Q: What does HSE06 give for niobium on the silicon site (Nb_Si) in 4H-silicon carbide (space group No. 186) (on the 2a site with 4 C neighbours at a mean 1.88 Å)?
A: The FWHM at 300 K of the luminescence from hole capture by a centre of charge 0 is 0.44 eV.

Q: What does HSE06 give for beryllium on the boron site (Be_B) in h-boron nitride (remark: not checked against measurements)?
A: The 300 K emission peak width (FWHM) for capture of a CBM electron by the 0 charge state is 0.53 eV.